According to r²SCAN+rVV10, Ga-La co-doped wurtzite AlN with 8.33% Ga and 8.33% La on the cation sites (stress-free, one quasi-random Al40Ga4La4N48 cell, single domain) (remark: this method missed its lab check) has a d33 of 6.2 pm/V, a d31 of -2.6 pm/V, a d15 of -5.3 pm/V and a d33,f of a substrate-clamped film along the c axis of 4.49 pm/V.

At the r2SCAN level, Ga-Lu co-doped wurtzite AlN with 4.17% Ga and 4.17% Lu on the cation sites (stress-free, one quasi-random Al44Ga2Lu2N48 cell, single domain) (remark: the same calculation in r2SCAN+rVV10 missed its lab check) shows a d33 of 5.5 pm/V, a d31 of -2.3 pm/V, a d15 of -2.7 pm/V and a d33,f of a substrate-clamped film along the c axis of 4.14 pm/V.

According to LDA, wurtzite Zn₀.₆₇Mg₀.₃₃O with aluminum substituted on 12.5% of cation sites and a compensating cation-vacancy concentration of 6.25% of cation sites (stress-free, one quasi-random Zn23Mg16Al6O48 cell, single domain) (remark: the same calculation in r2SCAN+rVV10 missed its lab check) has a d33 of 20.8 pm/V, a d31 of -8.6 pm/V, a d15 of -10.6 pm/V and a d33,f of a substrate-clamped film along the c axis of 10.47 pm/V.

At the LDA level, In-Y co-doped wurtzite AlN with 4.17% In and 4.17% Y on the cation sites (stress-free, one quasi-random Al44In2Y2N48 cell, single domain) (remark: the same calculation in r2SCAN+rVV10 missed its lab check) shows a d33 of 7.1 pm/V, a d31 of -3.0 pm/V, a d15 of -3.7 pm/V and a d33,f of a substrate-clamped film along the c axis of 5.01 pm/V.

According to r²SCAN+rVV10, polar orthorhombic (Pca21) Hf0.5Zr0.5O2 with Er on 18.8% of the cation sites and compensating vacancies on 4.69% of the O sites (stress-free, one quasi-random Hf13Zr13Er6O61 cell, single domain, axis 1 the long one and 3 along the polarization as counted from fluorite) (remark: not checked against measurements; the polar phase is strongly distorted; a more distorted form of the stress-free polar phase is lower; functionals disagree widely) has a d33 of -1.4 pm/V and a d33,f of a substrate-clamped film along the c axis of -1.65 pm/V.

At the r²SCAN+rVV10 level, Li-Hf co-doped wurtzite AlN with 2.08% Li and 4.17% Hf on the cation sites (stress-free, one quasi-random Al45Hf2LiN48 cell, single domain) (remark: this method missed its lab check) shows a d33 of 6.8 pm/V, a d31 of -2.7 pm/V, a d15 of -2.7 pm/V and a d33,f of a substrate-clamped film along the c axis of 5.05 pm/V.

According to r²SCAN+rVV10, manganese-doped ZrO₂ in the polar Pca2_1 phase, Mn on 6.25% of cation sites with compensating V_O on 3.12% of O sites (stress-free, one quasi-random Zr30Mn2O62 cell, single domain, axis 1 the long one and 3 along the polarization as counted from fluorite) (remark: not checked against measurements) has a d33 of -1.8 pm/V, a d31 of -1.8 pm/V, a d32 of -3.6 pm/V, a d15 of -2.5 pm/V, a d24 of 8.4 pm/V and a d33,f of a substrate-clamped film along the c axis of -3.55 pm/V.

At the HSE06 level, calcium-doped Hf₀.₂₅Zr₀.₇₅O₂ in the polar Pca2_1 phase, Ca on 3.12% of cation sites with compensating V_O on 1.56% of O sites (stress-free, one quasi-random Zr24Hf7CaO63 cell, single domain, axis 1 the long one and 3 along the polarization as counted from fluorite) (remark: not checked against measurements) shows a d33 of -1.3 pm/V, a d31 of -3.4 pm/V, a d32 of -2.6 pm/V, a d15 of -3.6 pm/V, a d24 of 6.7 pm/V and a d33,f of a substrate-clamped film along the c axis of -3.03 pm/V.

At the HSE06 level, Zn-Si co-doped wurtzite GaN with 8.33% Zn and 8.33% Si on the cation sites (stress-free, one quasi-random Ga40Zn4Si4N48 cell, single domain) (remark: the same calculation in r2SCAN+rVV10 missed its lab check) shows a d33 of 2.5 pm/V, a d31 of -1.3 pm/V, a d15 of -2.9 pm/V and a d33,f of a substrate-clamped film along the c axis of 1.81 pm/V.

According to HSE06, charge-compensated La/Y co-doped polar orthorhombic HfO₂ (Pca2_1) with La on 6.25% and Y on 6.25% of cation sites and vacancies on 3.12% of O sites (stress-free, one quasi-random Hf28La2Y2O62 cell, single domain, axis 1 the long one and 3 along the polarization as counted from fluorite) (remark: not checked against measurements) has a d33 of -1.0 pm/V, a d31 of 0.3 pm/V, a d32 of -2.4 pm/V, a d15 of -0.2 pm/V, a d24 of 10.9 pm/V and a d33,f of a substrate-clamped film along the c axis of -1.74 pm/V.

According to HSE06, Na-Ga co-doped wurtzite ZnO with 25% Na and 25% Ga on the cation sites (stress-free, one quasi-random Zn24Na12Ga12O48 cell, single domain) (remark: the same calculation in r2SCAN+rVV10 missed its lab check) has a d33 of 12.9 pm/V, a d31 of -5.7 pm/V, a d15 of -8.1 pm/V and a d33,f of a substrate-clamped film along the c axis of 7.44 pm/V.

At the HSE06 level, wurtzite AlN doped with 8.33% Sc on the cation sites (stress-free, one quasi-random Al44Sc4N48 cell, single domain) shows a d33 of 7.6 pm/V, a d31 of -3.0 pm/V, a d15 of -2.6 pm/V and a d33,f of a substrate-clamped film along the c axis of 5.41 pm/V.